DFT results

Calculations on one Xe atom in organosilicate glass (SiCOH) with two methyl groups to three Si (modelled as Si27C18O45H54) (at one cell's bottleneck, centred 1.74 Å from the nearest atom of the undisturbed glass, closest contact Xe to H 2.88 Å, at the transition state) with r²SCAN+rVV10 (remark: the glass is a bond-switching model; the top is approximate, as no saddle converged) yield a Xe Bader charge of 0.03 e, a max. glass-atom displacement of 1.63 Å and a glass strain energy of 0.30 eV. With r²SCAN+rVV10, we obtain for one Xe atom in amorphous SiCN:H dielectric whose H atomic fraction is 21% (represented by Si$_{46}$N$_{32}$C$_{26}$H$_{28}$) (at one cell's lowest site, centred 1.7 Å from the nearest atom of the undisturbed glass, closest contact Xe to H 2.56 Å, at rest) (remark: the glass is a bond-switching model; bonds of the glass change; counted from a lower form of the glass) a Xe Bader charge of 0.04 e, a max. glass-atom displacement of 3.26 Å and a glass strain energy of 0.04 eV. With r²SCAN+rVV10, we obtain for one Xe atom in organosilicate glass (SiCOH) with 25% of its bridges as Si-CH$_{2}$-Si (Si$_{32}$C$_{16}$O$_{48}$H$_{32}$ model) (at one cell's bottleneck, in a ring of 11 Si, 3 C and 8 O atoms, centred 1.23 Å from the nearest atom of the undisturbed glass, closest contact Xe to H 2.44 Å, at the transition state) (remark: the glass is a bond-switching model) a Xe Bader charge of 0.05 e, a max. glass-atom displacement of 1.79 Å and a glass strain energy of 1.52 eV.